Calculations on one impact of a neutral 15 eV Ar atom on bare Si(100), with buckled dimers (p(2×2)) (incident along the normal, aimed at a point 0.1 Å from the highest Si atom, on a line that passes 0.10 Å from Si at the top and 1.82 Å from Si 1.4 Å below the top, slab at 0 K, at the moment of the greatest force on the projectile) with r2SCAN+rVV10 on r2SCAN geometries (remark: not checked against measurements; one trajectory, not a mean) yield a potential energy U, with U = 0 for the slab at rest and the projectile infinitely far away of 5.64 eV.

Calculations on one impact of a neutral 25 eV Cl atom on clean W(110) (incident along the normal, aimed at a point 0.1 Å from the highest W atom, on a line that passes 0.10 Å from W at the top and 1.48 Å from W 2.1 Å below the top, slab at 0 K, at the moment of the greatest force on the projectile) with DFT (r2SCAN) (remark: not checked against measurements; one trajectory, not a mean) yield a potential energy U, with U = 0 for the slab at rest and the projectile infinitely far away of 21.59 eV.

With r2SCAN+rVV10 on r2SCAN geometries, we obtain for one impact of a neutral 4 eV Xe atom on bare Pt(111) (incident at 45° from the normal, on a line that passes 1.17 Å from Pt at the top and 1.94 Å from Pt at the top, slab at 0 K, at the moment of the greatest force on the projectile) (remark: not checked against measurements; one trajectory, not a mean) a potential energy U, with U = 0 for the slab at rest and the projectile infinitely far away of 1.49 eV.

With DFT (r2SCAN), we obtain for one impact of a neutral 50 eV Ar atom on fluorinated monoclinic HfO₂(1̄11) surface with 18.3 F atoms per nm² (incident along the normal, on a line that passes 1.14 Å from F 1.0 Å above the top and 1.30 Å from Hf 0.5 Å below the top, slab at 0 K, at the moment of the greatest force on the projectile) (remark: not checked against measurements; one trajectory, not a mean) a potential energy U, with U = 0 for the slab at rest and the projectile infinitely far away of 21.88 eV.

Calculations on one impact of a neutral 15 eV Ar atom on clean Cu(111) (incident along the normal, aimed at a point 0.1 Å from the middle of the widest gap between the top atoms, on a line that passes 1.36 Å from Cu at the top and 1.47 Å from Cu at the top, slab at 0 K, at the moment of the greatest force on the projectile) with RPBE on r2SCAN geometries (remark: not checked against measurements; one trajectory, not a mean) yield a potential energy U, with U = 0 for the slab at rest and the projectile infinitely far away of 10.57 eV.

With r2SCAN+rVV10 on r2SCAN geometries, we obtain for one impact of a neutral 35 eV Ar atom on free sheet of graphene (incident along the normal, aimed at a point 0.1 Å from the middle of the widest gap between the top atoms, on a line that passes 1.32 Å from C at the top and 1.36 Å from C at the top, slab at 0 K, at the moment of the greatest force on the projectile) (remark: not checked against measurements; one trajectory, not a mean) a potential energy U, with U = 0 for the slab at rest and the projectile infinitely far away of 18.79 eV.